We ran PBE on K3Mo2Cl9 (space group P63/mmc) (+3.6% biaxial strain in the (0001) plane, other dimensions held) and found that its mean distance to the closest neighbouring atom is 2.642 angstrom, its shortest K–X distance (X in the first shell) is 3.306 angstrom and its longest K bond length in the first coordination shell is 4.078 angstrom.